DFT results

1. Hg3S2Se (Immm), on the lattice of Cd3S2Se: vdW-DF3-opt2 density of states within about 0.2 eV of the Fermi energy 0.463 states/eV per atom
2. CuAgGa2S2Se2 (P1): r²SCAN E_form -0.61 eV atom⁻¹
3. Cd3Au2Zn (P4/mmm): r²SCAN computed band gap 0.00 eV
4. Sc2InAlN4 (C2/m): r²SCAN computed band gap 2.00 eV
5. shirokshinite (KNaMg2Si4O10F2): HSE computed band gap 7.27 eV
6. Mg4BiSbN6 (Cm): GGA-PBEsol (remark: doubtful) static k value 11.0
7. NbSi3C4 (Cm): MACE-MPA-0 (machine-learned potential) G_H 97.84 GPa, E_VRH 250.0 GPa, Hill-averaged Poisson ratio 0.278, longitudinal wave velocity of the polycrystalline aggregate 8.844 km s⁻¹, S-wave velocity of the polycrystalline material 4.908 km s⁻¹, elastic-constant Debye temperature T_D 720.9 K
8. SrNbF7 (P21/m): r²SCAN harmonic average of the effective mass of holes over crystal directions 4.101 m0, highest zone-center phonon frequency of the computed cell 645.8 1/cm